Computed values

* ZrMg₁₄Ca [P4/mmm], Ca_Mg⁰ center (site 4 of 5), calculated in a cell of 32 atoms: r²SCAN-L electronic density of states near the Fermi level (within about 0.4 eV) 0.594 states/eV per atom
* IrCoPtAl [P4mm], Ge substituting for Al, 25% Ge: HSE06 (remark: doubtful: the cell isn't fully relaxed) electronic density of states near the Fermi level (within about 0.4 eV) 0.252 states/eV per atom, degree of spin polarisation around EF -16.54 %, total spin moment per cell 10.27 μB, largest atomic spin magnetic moment 2.461 μB